First-principles data

* amorphous InGaZnO₄ with a low mass density of 5.53 g cm⁻³, O atom (bonded to 2 In, 1 Ga and 1 Zn at 1.87 to 2.41 Å), defect-free, quenched sample 4: r²SCAN with semicore states (remark: such values missed their lab check; a learned potential made the glass) ¹⁷O quadrupolar coupling constant C_Q -2.36 MHz